Calculated properties

Compound & Symmetry & System & Theory & Remark & Result \\
\hline
CuRhAl2 & P4/mmm & - & r²SCAN-L & - & volume 13.2 Å³ per atom \\
Sc2SbSe & R-3m & - & DFT-HSE06 & - & elastic Debye temperature 352.2 K \\
TiPtS2Se2 & P-3m1 & P = 3 GPa & GFN1-xTB (tight binding) & doubtful: it relaxed to a cell whose proportions differ from the given one's by over 8% & density of states within about 0.2 eV of the Fermi level 1.198 states/eV per atom \\
In3GaAlP5 & R3m & - & vdW-DF & - & calculated band gap 0.91 eV \\